DFT results

## Li2KSb [Fm-3m, No. 225]
r2SCAN+rVV10 results
shear modulus: 16 GPa
elastic modulus: 40 GPa

## rock-salt nickel monohydride
r²SCAN results
shear modulus: 73 GPa
elastic modulus: 197 GPa

## RbBiS2 [R-3m]
r2SCAN+rVV10 results
shear modulus: 25 GPa
elastic modulus: 63 GPa

## InNaS2 [R-3m, No. 166]
r²SCAN results
shear modulus: 33 GPa
elastic modulus: 82 GPa